Computed values

1. SnAu₂Sc₂Ge (space group P4̄m2): PET-OMat-S (machine-learned potential) E_mix (ref. ScAuSn and ScAuGe, both F4̄3m) 11.63 meV/atom